Computed values

compound	space group	case	theory	remark	result
amorphous In-Zn oxide (In:Zn = 1:3)	-	In atom (bonded to 6 O at 2.18 to 2.31 Å), defect-free, quenched sample 1	HSE06 on r2SCAN geometries	such values missed their lab check, which had only other elements; a learned potential made the glass	C_Q(¹¹⁵In) 139 MHz
4H-silicon carbide	-	silicon vacancy next to a substitutional magnesium impurity at the silicon site, 4H polytype, charge +1, spin 3/2, on the quasi-cubic site of Si and the quasi-cubic site of Si, about C1 symmetry, nucleus: C with 3 Si at 1.84 to 1.86 Å, with the most spin, mean of 2 alike	r2SCAN on HSE06 geometries	a state with opposed spins is lower; the ground state is unsure	Voronoi atomic spin population ρ 0.739 electrons
methylated a-SiO₂ slab modeling SiOCH, bearing 2.8 Si-CH₃ groups and 1.4 OH groups per nm²	-	reaction OH* + Hhfac → hfac* + H2O (Hhfac = hexafluoroacetylacetone (enol)), 10 Pa gas pressure, 1.45 nm² cell	transition-state theory on r2SCAN+rVV10	this method missed its lab check on sticking probabilities; one patch of a glass that a learned potential made; the slab may have a lower form	Arrhenius activation energy of the reaction from the adsorbed state at 250 °C 1.12 eV; log10 of the first-order pre-exponential factor for reaction of the adsorbed species in s⁻¹ at 250 °C 12.6; base-10 logarithm of the unimolecular rate constant from the adsorbed state in s⁻¹ at 250 °C 1.8; log10 of the backward rate constant (s⁻¹) at 250 °C 7.5; log10 of the reaction probability per surface collision at 250 °C -9.2
single Mo adatom on one layer of pseudomorphic Zn on Cu(111)	-	-	GGA-PBEsol	the same calculation in r2SCAN+rVV10 missed its lab check on metal adatoms; functionals disagree on its spin; the added element's arrangement is assumed	Ead, free-atom reference (negative for exothermic adsorption) -3.000 eV
2H-tungsten diselenide	-	substitutional fluorine impurity at the selenium site	HSE	this method missed its lab check	(1+/0) thermodynamic transition level above the valence band edge 0.72 eV; (1+/0) thermodynamic transition level below the conduction band edge 0.79 eV
iridium	Fm3̄m, #225	unsupported (100) film with a thickness of 1.16 nm, made, slab of 6 atomic layers, ordered F adlayer (6.7 atoms/nm²) on the top surface, 300 K, transport along [011]	PBEsol + non-self-consistent spin-orbit coupling on rescaled r2SCAN geometries	not checked against measurements	ballistic-limit G/W (chemical potential shift Δμ = -0.2 eV) 18.4 G₀/nm; ballistic-limit G/W (chemical potential shift Δμ = -0.1 eV) 17.0 G₀/nm; ballistic-limit G/W (chemical potential shift Δμ = +0.1 eV) 16.3 G₀/nm; ballistic-limit G/W (chemical potential shift Δμ = +0.2 eV) 16.3 G₀/nm
NH₂/H-terminated GaN(101̄0), with one NH₂ per surface Ga and one H per surface N	-	reaction N-H* + HfCl4 → N-HfCl3* + HCl (first ligand exchange), A = 0.99 nm² per surface cell	r2SCAN+rVV10	not checked against measurements	E_ads before reaction (negative = bound) -2.46 eV; energy of reaction between isolated reactants and isolated products -0.27 eV; overall reaction energy at the best site found, separated reactants to separated products -0.68 eV; energy change from separated reactants to products still adsorbed on the surface -1.99 eV; product desorption energy 1.72 eV
wurtzite AlN with Ca on 25% of the cation sites and Zr on 25% of the cation sites	-	stress-free, one quasi-random Al24Ca12Zr12N48 cell	HSE	this method missed its lab check	calculated energy band gap (counting any defect levels) 2.60 eV